First-principles data

* Be2Sn2AsP3 (space group #5): r2SCAN + spin-orbit coupling valence-band spin-orbit splitting ΔSO 0.15 eV, valence-band spin-splitting energy 4 meV, linear spin-splitting coefficient for holes 0.37 eV Å, spin splitting ΔCB 3 meV
* C14H28Cu2O20 (space group P-1): r2SCAN+rVV10 effective mass of holes in the c direction 2.6 mₑ
* Ta2VF12 (space group #2): r2SCAN+U+rVV10 shifted to the HSE06 gap direct-transition absorption onset at α = 1 × 10⁴ cm⁻¹ 3.10 eV, calculated onset energy in excess of the band gap Eg 0.04 eV, direct-transition absorption onset at α = 10 × 10⁴ cm⁻¹ 3.18 eV, absorption coefficient at 589 nm from direct transitions 0.00 per μm, ideal solar cell efficiency for a 0.5 μm thick absorber with direct absorption only 2.7 %
* CaNiIrGe2 (space group I-4m2): r²SCAN worst-axis resistivity scaling figure of merit ρ0 × λ 14.7 ×10⁻¹⁶ Ω m², transport spin polarization Pt 14 %
* TlCu3S2 (space group C2/m): r²SCAN volume per atom 18 A^3/atom
* Zn3In4 (space group #191): r²SCAN ε2 at 0.5 eV excluding the intraband (Drude) term 125, ε2 at 0.75 eV excluding the intraband (Drude) term 144, ε2 at 1 eV excluding the intraband (Drude) term 83, ε2 at 1.25 eV excluding the intraband (Drude) term 47, ε2 at 1.5 eV excluding the intraband (Drude) term 32, ε2 at 2 eV excluding the intraband (Drude) term 21
* RbAgCoCl6 (space group #5): r2SCAN+U+rVV10 ΔE_hull 96 meV per atom, density 3.03 g cm⁻³
* TlBiO2 (space group #15): r2SCAN+rVV10 valence-band density-of-states effective mass 2.1 mₑ, 300 K effective density of valence-band states NV 7.6e+19 cm⁻³, energy offset between the first and second valence bands 1.03 eV
* TlAt5 (space group #8): r2SCAN+rVV10 mean atoms-in-molecules (AIM) basin volume for Tl 31.5 Å^3, mean atoms-in-molecules (AIM) basin volume for At 50.5 Å^3
* Zr3TiSn (space group #14): r²SCAN density of states at the Fermi level 0.83 per eV per atom
* Na3Pu3SnS8 (space group R-3m): r²SCAN saturation magnetization 0.47 T, Fermi-level spin polarization 83 %
* MnRhGa2 (space group P4/mmm): r²SCAN ε2 at 0.5 eV excluding the intraband (Drude) term 80, ε2 at 0.75 eV excluding the intraband (Drude) term 84, ε2 at 1 eV excluding the intraband (Drude) term 45, ε2 at 1.25 eV excluding the intraband (Drude) term 29, ε2 at 1.5 eV excluding the intraband (Drude) term 23, ε2 at 2 eV excluding the intraband (Drude) term 20